Computed values

At the LDA level, SiCO4 (Cmmm) shows a reciprocal of the direction-averaged inverse hole effective mass of 1.450 m_0.
At the PBEsol level, GaP (at 3 GPa) shows a reciprocal of the direction-averaged inverse hole effective mass of 0.217 m_0. In the lab, GaP (cubic, F-43m) at ambient pressure shows a hole mass of 0.6 m_e.
At the LDA level, monoclinic Ge₄SSeTe₂ (Pm) (+1.12% shear strain between [100] and [010]) (remark: doubtful: the gap is so narrow that the bands may be inverted) shows a reciprocal of the direction-averaged inverse hole effective mass of 0.190 m_0.
At the LDA level, tetragonal BaLiTeF (P4/nmm) shows a reciprocal of the direction-averaged inverse hole effective mass of 0.604 m_0, a Hill shear modulus of 24.32 GPa, a Young's modulus (Voigt–Reuss–Hill average) of 61.39 GPa, a C11 of 86.37 GPa and a C12 of 21.32 GPa.
According to TASK, trigonal ordered Al₀.₅Ga₀.₅N (P3m1) (-0.5% uniaxial strain along [1-100]) has a reciprocal of the direction-averaged inverse hole effective mass of 0.725 m_0.
According to LDA, Ga2SeS (P-6m2) (-3.6% biaxial strain in the (0001) plane, other dimensions held) has a reciprocal of the direction-averaged inverse hole effective mass of 0.341 m_0, an energy difference ΔE with respect to the unstrained lattice of 29.06 meV/atom and a half-trace of the in-plane stress tensor (compression negative) of -6.027 GPa.
At the PBE level, rhombohedral Ga₂ScAlN₄ (R3m) shows a reciprocal of the direction-averaged inverse hole effective mass of 0.683 m_0.
At the PBE level, monoclinic In₂BAlN₄ (Pm) shows a reciprocal of the direction-averaged inverse hole effective mass of 0.397 m_0.
According to LDA, cubic Rb₂SbNbO₆ (Fm3̄m) (remark: doubtful) has a reciprocal of the direction-averaged inverse hole effective mass of 1.315 m_0.
According to r2SCAN+rVV10, GeSiC2 (P-4m2) has a reciprocal of the direction-averaged inverse hole effective mass of 0.400 m_0.
At the rev-vdW-DF2 level, scheelite SrWO₄ (at 10 GPa) (remark: doubtful) shows a reciprocal of the direction-averaged inverse hole effective mass of 2.197 m_0.
At the PBE level, hexagonal Lu₂Si₃O₉ (P6₃/mcm) (remark: doubtful) shows a reciprocal of the direction-averaged inverse hole effective mass of 3.342 m_0.